- Li2UTiS4 (space group P2/m): r2SCAN meta-GGA magnetization M 0.00 μB per atom
- Cs2CaPuI6 (space group Fm-3m): r2SCAN+U magnetization M 0.60 μB per atom
- Rb3FeS3 (space group Cmce): r2SCAN+rVV10 magnetization M 0.00 μB per atom
- ZrTi4Fe5 (space group P4/mmm): r2SCAN meta-GGA magnetization M 0.31 μB per atom
- Mn2Co (space group C2/m): r2SCAN meta-GGA magnetization M 0.00 μB per atom
- Gd2SiO4(CO3) (space group P-1): r2SCAN meta-GGA magnetization M 0.00 μB per atom
- VH2Cl6 (space group C2): r2SCAN+U+rVV10 magnetization M 0.11 μB per atom
- KVO(AsO4) (space group Pna21): r2SCAN+U magnetization M 0.12 μB per atom
- RhPt2Ag (space group R-3m): r2SCAN meta-GGA magnetization M 0.25 μB per atom
- Sr2ZnPtO6 (space group I4/m): r2SCAN meta-GGA magnetization M 0.20 μB per atom
- GdZnInTe3 (space group Cmcm): r2SCAN+rVV10 magnetization M 0.00 μB per atom
- La5Rh2Sn (space group I4/mcm): r2SCAN meta-GGA magnetization M 0.11 μB per atom
- Ce2GaNbN5 (space group Cmc21): r2SCAN meta-GGA magnetization M 0.00 μB per atom
- Na3Ce2VSe6 (space group C2/m): r2SCAN+rVV10 magnetization M 0.33 μB per atom
- CaCu3Sn4O12 (space group Im-3): r2SCAN meta-GGA magnetization M 0.15 μB per atom
- MnTi2Se2S2 (space group C2/m): r2SCAN meta-GGA magnetization M 0.43 μB per atom
- La8CoPdPt2 (space group P2/m): r2SCAN meta-GGA magnetization M 0.05 μB per atom
- VCo6Al5 (space group Cmmm): r2SCAN meta-GGA magnetization M 0.00 μB per atom
- FeNb3Te6 (space group P6322): r2SCAN+rVV10 magnetization M 0.00 μB per atom
- Ca7IrN6 (space group Ibam): r2SCAN meta-GGA magnetization M 0.00 μB per atom
- Sr2MgSbO6 (space group R-3): r2SCAN meta-GGA magnetization M 0.10 μB per atom
- Mn2Pd6Sb (space group C2/m): r2SCAN meta-GGA magnetization M 0.00 μB per atom
- Nb2CrFe (space group P4/mmm): r2SCAN meta-GGA magnetization M 0.30 μB per atom
- LaNb8O14 (space group Pbam): r2SCAN meta-GGA magnetization M 0.00 μB per atom
- Ni2PdF6 (space group P42/mnm): r2SCAN+U magnetization M 0.00 μB per atom
- Ti2RuAl3 (space group P63/mmc): r2SCAN meta-GGA magnetization M 0.10 μB per atom
- LaYFe2Si2 (space group P4mm): r2SCAN meta-GGA magnetization M 0.00 μB per atom
- Zr6Ga2C (space group P21/c): r2SCAN meta-GGA magnetization M 0.12 μB per atom
- II-NaFeP2O7: r2SCAN+U magnetization M 0.00 μB per atom
- CuCoCrO4 (space group P4122): r2SCAN+U magnetization M 0.29 μB per atom
- K2InPu3O12 (space group C2): r2SCAN meta-GGA magnetization M 0.28 μB per atom
- Ti2Cr4Ge3C3 (space group C2/c): r2SCAN meta-GGA magnetization M 0.00 μB per atom